{"formula": "2H-chromium disulfide", "case": "+3.6% shear strain between [11-20] and [0001]", "xc": "rVV10", "strain energy per atom [meV atom⁻¹]": 0.466, "τ [GPa]": 0.228}
{"formula": "InNbO4 (indium orthoniobate)", "sg": "Pnc2, no. 30", "case": "+2.4% biaxial strain in the (001) plane, other dimensions held", "xc": "PET-OMat-S (machine-learned potential)", "strain energy per atom [meV atom⁻¹]": 15.70, "half-trace of the in-plane stress tensor (compression negative) [GPa]": 7.797}